(001)-oriented SrTiO3/LaAlO3 perovskite superlattice, 3 and 1 cation planes in turn, stress-free, space group P4bm, pseudocubic axes a ≤ b; GGA-PBEsol (remark: the same calculation in r2SCAN+rVV10 missed its lab check; omits the quantum motion that keeps real SrTiO3 non-polar); soft-mode frequency along a: 44 cm-1; soft-mode frequency along b: 44 cm-1; soft-mode frequency along c: 133 cm-1; soft-mode share of the ionic permittivity along a: 0.11; soft-mode share of the ionic permittivity along b: 0.11; soft-mode share of the ionic permittivity along c: 0.12
TiO2 in the rutile structure with Be on 1 of the Ti sites and 1 O site left vacant in 12 formula units, lowest arrangement found, stress-free, space group P1, the ideal rutile cell's axes a ≤ b; r²SCAN+rVV10 (remark: this method missed its lab check; the cell is polar, so this may be a frozen ferroelectric's response; undoped rutile TiO2 comes out much too soft); soft-mode frequency along a: 81 cm-1; soft-mode frequency along b: 192 cm-1; soft-mode frequency along c: 45 cm-1; soft-mode share of the ionic permittivity along a: 0.12; soft-mode share of the ionic permittivity along b: 0.22; soft-mode share of the ionic permittivity along c: 0.23
(111)-stacked superlattice of MgO and BeO, both in the sodium chloride structure, 2 and 1 cation planes in turn, stress-free, space group Pc, pseudocubic axes a ≤ b ≤ c; DFT-LDA (remark: the same calculation in r2SCAN+rVV10 missed its lab check; the rock-salt cell is probably only metastable; the rock-salt cell is far from its ideal form; functionals give different space groups); soft-mode frequency along a: 416 cm-1; soft-mode frequency along b: 416 cm-1; soft-mode frequency along c: 301 cm-1; soft-mode share of the ionic permittivity along a: 0.21; soft-mode share of the ionic permittivity along b: 0.21; soft-mode share of the ionic permittivity along c: 0.11
TiO2 in the rutile structure with Ga on 2 of the Ti sites and 1 O site left vacant in 8 formula units, lowest arrangement found, (110) film at 0% biaxial strain, space group Cm, the ideal rutile cell's axes a ≤ b; r²SCAN+rVV10 (remark: this method missed its lab check; functionals disagree on whether it's polar; for one orientation of the dopants; the cell is polar, so this may be a frozen ferroelectric's response; r2SCAN+rVV10 missed a lab check of how strain shifts anatase's soft mode; undoped rutile TiO2 comes out much too soft); soft-mode frequency along a: 22 cm-1; soft-mode frequency along b: 22 cm-1; soft-mode frequency along c: 138 cm-1; soft-mode share of the ionic permittivity along a: 0.70; soft-mode share of the ionic permittivity along b: 0.70; soft-mode share of the ionic permittivity along c: 0.22
RP-type layered perovskite Ba3Zr2O7, (001) film at -2% biaxial strain, space group Ccce, the ideal Ruddlesden-Popper cell's axes a ≤ b; GGA-PBEsol (remark: the same calculation in r2SCAN+rVV10 missed its lab check; r2SCAN+rVV10 missed a lab check of how strain shifts anatase's soft mode); soft-mode frequency along a: 115 cm-1; soft-mode frequency along b: 115 cm-1; soft-mode frequency along c: 146 cm-1; soft-mode share of the ionic permittivity along a: 0.20; soft-mode share of the ionic permittivity along b: 0.20; soft-mode share of the ionic permittivity along c: 0.24
a (110) superlattice of rock-salt SrO and BaO, 1 and 1 cation planes in turn, stress-free, space group P4mm, pseudocubic axes a ≤ b; GGA-PBEsol (remark: the same calculation in r2SCAN+rVV10 missed its lab check; functionals disagree on how polar it is; the cell is polar, so this may be a frozen ferroelectric's response); soft-mode frequency along a: 92 cm-1; soft-mode frequency along b: 92 cm-1; soft-mode frequency along c: 157 cm-1; soft-mode share of the ionic permittivity along a: 0.55; soft-mode share of the ionic permittivity along b: 0.55; soft-mode share of the ionic permittivity along c: 0.38
rutile TiO2 with 1 Y for Ti and 1 P for Ti in 8 formula units, lowest arrangement found, stress-free, space group P1, the ideal rutile cell's axes a ≤ b; r²SCAN+rVV10 (remark: this method missed its lab check; the cell is polar, so this may be a frozen ferroelectric's response; undoped rutile TiO2 comes out much too soft); soft-mode frequency along a: 101 cm-1; soft-mode frequency along b: 91 cm-1; soft-mode frequency along c: 193 cm-1; soft-mode share of the ionic permittivity along a: 0.17; soft-mode share of the ionic permittivity along b: 0.14; soft-mode share of the ionic permittivity along c: 0.18
Zr-doped SrTiO3 perovskite (7 Zr replacing Ti per 8 f.u.), one quasi-random cell, stress-free, space group P-1, pseudocubic axes a ≤ b ≤ c; DFT-LDA (remark: the same calculation in r2SCAN+rVV10 missed its lab check; omits the quantum motion that keeps real SrTiO3 non-polar); soft-mode frequency along a: 91 cm-1; soft-mode frequency along b: 91 cm-1; soft-mode frequency along c: 96 cm-1; soft-mode share of the ionic permittivity along a: 0.14; soft-mode share of the ionic permittivity along b: 0.25; soft-mode share of the ionic permittivity along c: 0.17
Ba-doped SrTiO3 perovskite (4 Ba replacing Sr per 8 f.u.), one quasi-random cell, (111) film at +2% biaxial strain, space group Cc, pseudocubic axes a ≤ b ≤ c; DFT-LDA (remark: the same calculation in r2SCAN+rVV10 missed its lab check; for one orientation of the dopants; the cell is polar, so this may be a frozen ferroelectric's response; r2SCAN+rVV10 missed a lab check of how strain shifts anatase's soft mode; omits the quantum motion that keeps real SrTiO3 non-polar); soft-mode frequency along a: 84 cm-1; soft-mode frequency along b: 84 cm-1; soft-mode frequency along c: 145 cm-1; soft-mode share of the ionic permittivity along a: 0.15; soft-mode share of the ionic permittivity along b: 0.15; soft-mode share of the ionic permittivity along c: 0.16
rutile TiO2 with 2 Ti replaced by Ba and 2 oxygen vacancies in a supercell of 8 formula units, lowest arrangement found, stress-free, space group Ima2, the ideal rutile cell's axes a ≤ b; GGA-PBEsol (remark: the same calculation in r2SCAN+rVV10 missed its lab check; the rutile cell is probably only metastable; the rutile cell is partly reconstructed; functionals give different space groups; undoped rutile TiO2 comes out much too soft); soft-mode frequency along a: 195 cm-1; soft-mode frequency along b: 195 cm-1; soft-mode frequency along c: 174 cm-1; soft-mode share of the ionic permittivity along a: 0.11; soft-mode share of the ionic permittivity along b: 0.11; soft-mode share of the ionic permittivity along c: 0.29
perovskite BaZrO3, (001) film at +3% biaxial strain, space group Ima2, pseudocubic axes a ≤ b; GGA-PBEsol (remark: the same calculation in r2SCAN+rVV10 missed its lab check; functionals disagree on how polar it is; the cell is polar, so this may be a frozen ferroelectric's response; r2SCAN+rVV10 missed a lab check of how strain shifts anatase's soft mode); soft-mode frequency along a: 31 cm-1; soft-mode frequency along b: 31 cm-1; soft-mode frequency along c: 83 cm-1; soft-mode share of the ionic permittivity along a: 0.14; soft-mode share of the ionic permittivity along b: 0.14; soft-mode share of the ionic permittivity along c: 0.12
anatase TiO2 with 2 Er for Ti and 1 O vacancy in 8 formula units, lowest arrangement found, stress-free, space group P1, the ideal anatase cell's axes a ≤ b; DFT-LDA (remark: the same calculation in r2SCAN+rVV10 missed its lab check; the anatase cell is probably only metastable; the anatase cell is partly reconstructed); soft-mode frequency along a: 445 cm-1; soft-mode frequency along b: 125 cm-1; soft-mode frequency along c: 365 cm-1; soft-mode share of the ionic permittivity along a: 0.10; soft-mode share of the ionic permittivity along b: 0.17; soft-mode share of the ionic permittivity along c: 0.18
rs-CaO, stress-free, space group Fm-3m, pseudocubic axes a ≤ b ≤ c; GGA-PBEsol (remark: the same calculation in r2SCAN+rVV10 missed its lab check); soft-mode frequency along a: 273 cm-1; soft-mode frequency along b: 273 cm-1; soft-mode frequency along c: 273 cm-1; soft-mode share of the ionic permittivity along a: 1; soft-mode share of the ionic permittivity along b: 1; soft-mode share of the ionic permittivity along c: 1
perovskite KTaO3, (001) film at -3% biaxial strain, space group I4cm, pseudocubic axes a ≤ b; DFT-LDA (remark: the same calculation in r2SCAN+rVV10 missed its lab check; functionals give different space groups; the cell is polar, so this may be a frozen ferroelectric's response; r2SCAN+rVV10 missed a lab check of how strain shifts anatase's soft mode; the soft mode is very sensitive to the pseudopotentials); soft-mode frequency along a: 170 cm-1; soft-mode frequency along b: 170 cm-1; soft-mode frequency along c: 82 cm-1; soft-mode share of the ionic permittivity along a: 0.52; soft-mode share of the ionic permittivity along b: 0.52; soft-mode share of the ionic permittivity along c: 0.25
anatase TiO2 co-doped with 2 Al substituting for Ti and 2 interstitial H per 8 formula units, lowest arrangement found, stress-free, space group P21, the ideal anatase cell's axes a ≤ b; GGA-PBEsol (remark: the same calculation in r2SCAN+rVV10 missed its lab check); soft-mode frequency along a: 257 cm-1; soft-mode frequency along b: 257 cm-1; soft-mode frequency along c: 311 cm-1; soft-mode share of the ionic permittivity along a: 0.16; soft-mode share of the ionic permittivity along b: 0.16; soft-mode share of the ionic permittivity along c: 0.30
perovskite CaTiO3 with 4 Zr for Ti in 8 formula units, one quasi-random cell, stress-free, space group P1, pseudocubic axes a ≤ b ≤ c; r²SCAN+rVV10 (remark: this method missed its lab check; the cell is polar, so this may be a frozen ferroelectric's response); soft-mode frequency along a: 76 cm-1; soft-mode frequency along b: 201 cm-1; soft-mode frequency along c: 109 cm-1; soft-mode share of the ionic permittivity along a: 0.43; soft-mode share of the ionic permittivity along b: 0.14; soft-mode share of the ionic permittivity along c: 0.08
anatase cell of 8 TiO2 units with 2 La and 1 W occupying Ti positions, lowest arrangement found, stress-free, space group P1, the ideal anatase cell's axes a ≤ b; r²SCAN+rVV10 (remark: this method missed its lab check; the anatase cell is probably only metastable; the anatase cell is partly reconstructed); soft-mode frequency along a: 132 cm-1; soft-mode frequency along b: 496 cm-1; soft-mode frequency along c: 123 cm-1; soft-mode share of the ionic permittivity along a: 0.22; soft-mode share of the ionic permittivity along b: 0.10; soft-mode share of the ionic permittivity along c: 0.11
perovskite modification of SrZrO3, stress-free, space group Pnma, pseudocubic axes a ≤ b ≤ c; r²SCAN+rVV10 (remark: this method missed its lab check); soft-mode frequency along a: 118 cm-1; soft-mode frequency along b: 146 cm-1; soft-mode frequency along c: 146 cm-1; soft-mode share of the ionic permittivity along a: 0.28; soft-mode share of the ionic permittivity along b: 0.16; soft-mode share of the ionic permittivity along c: 0.16
Sc/P co-substituted rutile TiO2 (1 Sc and 1 P per 8 f.u., each replacing one Ti), lowest arrangement found, stress-free, space group Cm, the ideal rutile cell's axes a ≤ b; GGA-PBEsol (remark: the same calculation in r2SCAN+rVV10 missed its lab check; the cell is polar, so this may be a frozen ferroelectric's response; undoped rutile TiO2 comes out much too soft); soft-mode frequency along a: 20 cm-1; soft-mode frequency along b: 20 cm-1; soft-mode frequency along c: 118 cm-1; soft-mode share of the ionic permittivity along a: 0.33; soft-mode share of the ionic permittivity along b: 0.33; soft-mode share of the ionic permittivity along c: 0.24
Be/Sb co-substituted rutile TiO2 (1 Be and 2 Sb per 8 f.u., each replacing one Ti), lowest arrangement found, stress-free, space group P1, the ideal rutile cell's axes a ≤ b; GGA-PBEsol (remark: the same calculation in r2SCAN+rVV10 missed its lab check; the rutile cell is partly reconstructed; the cell is polar, so this may be a frozen ferroelectric's response; undoped rutile TiO2 comes out much too soft); soft-mode frequency along a: 95 cm-1; soft-mode frequency along b: 111 cm-1; soft-mode frequency along c: 129 cm-1; soft-mode share of the ionic permittivity along a: 0.21; soft-mode share of the ionic permittivity along b: 0.13; soft-mode share of the ionic permittivity along c: 0.13
(111)-oriented SrTiO3/SrZrO3 perovskite superlattice, 1 and 1 cation planes in turn, stress-free, space group P21/c, pseudocubic axes a ≤ b ≤ c; r²SCAN+rVV10 (remark: this method missed its lab check; omits the quantum motion that keeps real SrTiO3 non-polar); soft-mode frequency along a: 134 cm-1; soft-mode frequency along b: 131 cm-1; soft-mode frequency along c: 131 cm-1; soft-mode share of the ionic permittivity along a: 0.31; soft-mode share of the ionic permittivity along b: 0.21; soft-mode share of the ionic permittivity along c: 0.21
perovskite SrTiO3 with 1 Ba for Sr in 4 formula units, stress-free, space group Pmm2, pseudocubic axes a ≤ b ≤ c; DFT-LDA (remark: the same calculation in r2SCAN+rVV10 missed its lab check; a lower form of the perovskite cell exists; the cell is polar, so this may be a frozen ferroelectric's response; its symmetry isn't settled; omits the quantum motion that keeps real SrTiO3 non-polar); soft-mode frequency along a: 29 cm-1; soft-mode frequency along b: 72 cm-1; soft-mode frequency along c: 72 cm-1; soft-mode share of the ionic permittivity along a: 0.99; soft-mode share of the ionic permittivity along b: 0.60; soft-mode share of the ionic permittivity along c: 0.60
Ti-site co-substituted SrTiO3 perovskite (1 Ga + 1 Nb, 8-f.u. cell), lowest arrangement found, stress-free, space group P1, pseudocubic axes a ≤ b ≤ c; r²SCAN+rVV10 (remark: this method missed its lab check; the cell is polar, so this may be a frozen ferroelectric's response; omits the quantum motion that keeps real SrTiO3 non-polar); soft-mode frequency along a: 119 cm-1; soft-mode frequency along b: 122 cm-1; soft-mode frequency along c: 37 cm-1; soft-mode share of the ionic permittivity along a: 0.13; soft-mode share of the ionic permittivity along b: 0.36; soft-mode share of the ionic permittivity along c: 0.32
rutile-type TiO2 with 1 La and 1 V substituted on the Ti sublattice per 8-formula-unit cell, lowest arrangement found, stress-free, space group P1, the ideal rutile cell's axes a ≤ b; DFT-LDA (remark: the same calculation in r2SCAN+rVV10 missed its lab check; the rutile cell is partly reconstructed; the cell is polar, so this may be a frozen ferroelectric's response; undoped rutile TiO2 comes out much too soft); soft-mode frequency along a: 255 cm-1; soft-mode frequency along b: 64 cm-1; soft-mode frequency along c: 100 cm-1; soft-mode share of the ionic permittivity along a: 0.16; soft-mode share of the ionic permittivity along b: 0.14; soft-mode share of the ionic permittivity along c: 0.35
rutile-phase TiO2 with 1 substitutional Ge on the Ti sublattice per 8-formula-unit supercell, (110) film clamped to the lattice of SnO2, space group P1, the ideal rutile cell's axes a ≤ b; DFT-LDA (remark: the same calculation in r2SCAN+rVV10 missed its lab check; for one orientation of the dopants; the cell is polar, so this may be a frozen ferroelectric's response; r2SCAN+rVV10 missed a lab check of how strain shifts anatase's soft mode; undoped rutile TiO2 comes out much too soft); soft-mode frequency along a: 122 cm-1; soft-mode frequency along b: 134 cm-1; soft-mode frequency along c: 58 cm-1; soft-mode share of the ionic permittivity along a: 0.12; soft-mode share of the ionic permittivity along b: 0.14; soft-mode share of the ionic permittivity along c: 0.75
perovskite SrTiO3 with 4 Sn for Ti in 8 formula units, one quasi-random cell, stress-free, space group Cc, pseudocubic axes a ≤ b ≤ c; GGA-PBEsol (remark: the same calculation in r2SCAN+rVV10 missed its lab check; the cell is polar, so this may be a frozen ferroelectric's response; its symmetry isn't settled; omits the quantum motion that keeps real SrTiO3 non-polar); soft-mode frequency along a: 84 cm-1; soft-mode frequency along b: 84 cm-1; soft-mode frequency along c: 84 cm-1; soft-mode share of the ionic permittivity along a: 0.36; soft-mode share of the ionic permittivity along b: 0.08; soft-mode share of the ionic permittivity along c: 0.08
Sn-doped CaTiO3 perovskite (4 Sn replacing Ti per 8 f.u.), one quasi-random cell, stress-free, space group P1, pseudocubic axes a ≤ b ≤ c; r²SCAN+rVV10 (remark: this method missed its lab check; the cell is polar, so this may be a frozen ferroelectric's response); soft-mode frequency along a: 105 cm-1; soft-mode frequency along b: 274 cm-1; soft-mode frequency along c: 142 cm-1; soft-mode share of the ionic permittivity along a: 0.24; soft-mode share of the ionic permittivity along b: 0.11; soft-mode share of the ionic permittivity along c: 0.12
rutile-phase TiO2 with 6 substitutional Hf on the Ti sublattice per 8-formula-unit supercell, one quasi-random cell, stress-free, space group Cm, the ideal rutile cell's axes a ≤ b; DFT-LDA (remark: the same calculation in r2SCAN+rVV10 missed its lab check; the cell is polar, so this may be a frozen ferroelectric's response; undoped rutile TiO2 comes out much too soft); soft-mode frequency along a: 166 cm-1; soft-mode frequency along b: 166 cm-1; soft-mode frequency along c: 260 cm-1; soft-mode share of the ionic permittivity along a: 0.10; soft-mode share of the ionic permittivity along b: 0.10; soft-mode share of the ionic permittivity along c: 0.14
Bi/Ta co-substituted rutile TiO2 (1 Bi and 1 Ta per 8 f.u., each replacing one Ti), lowest arrangement found, stress-free, space group Cm, the ideal rutile cell's axes a ≤ b; DFT-LDA (remark: the same calculation in r2SCAN+rVV10 missed its lab check; the cell is polar, so this may be a frozen ferroelectric's response; undoped rutile TiO2 comes out much too soft); soft-mode frequency along a: 74 cm-1; soft-mode frequency along b: 74 cm-1; soft-mode frequency along c: 161 cm-1; soft-mode share of the ionic permittivity along a: 0.14; soft-mode share of the ionic permittivity along b: 0.14; soft-mode share of the ionic permittivity along c: 0.24
rutile-phase TiO2 with 1 substitutional Te on the Ti sublattice per 8-formula-unit supercell, stress-free, space group Cm, the ideal rutile cell's axes a ≤ b; GGA-PBEsol (remark: the same calculation in r2SCAN+rVV10 missed its lab check; functionals disagree on whether it's polar; the cell is polar, so this may be a frozen ferroelectric's response; undoped rutile TiO2 comes out much too soft); soft-mode frequency along a: 53 cm-1; soft-mode frequency along b: 53 cm-1; soft-mode frequency along c: 77 cm-1
RP-type layered perovskite Ca4Sn3O10, stress-free, space group P21/c, the ideal Ruddlesden-Popper cell's axes a ≤ b; GGA-PBEsol (remark: the same calculation in r2SCAN+rVV10 missed its lab check; the Ruddlesden-Popper cell can't hold tilts that may lower it); soft-mode frequency along a: 294 cm-1; soft-mode frequency along b: 294 cm-1; soft-mode frequency along c: 152 cm-1; soft-mode share of the ionic permittivity along a: 0.15; soft-mode share of the ionic permittivity along b: 0.15; soft-mode share of the ionic permittivity along c: 0.15
perovskite SrTiO3 with 4 Ca for Sr in 8 formula units, one quasi-random cell, (001) film at +2% biaxial strain, space group Pm, pseudocubic axes a ≤ b; GGA-PBEsol (remark: the same calculation in r2SCAN+rVV10 missed its lab check; the perovskite cell's tilts and polarity may come from its cation order; for one orientation of the dopants; the cell is polar, so this may be a frozen ferroelectric's response; r2SCAN+rVV10 missed a lab check of how strain shifts anatase's soft mode; omits the quantum motion that keeps real SrTiO3 non-polar); soft-mode frequency along a: 162 cm-1; soft-mode frequency along b: 70 cm-1; soft-mode frequency along c: 103 cm-1; soft-mode share of the ionic permittivity along a: 0.16; soft-mode share of the ionic permittivity along b: 0.41; soft-mode share of the ionic permittivity along c: 0.21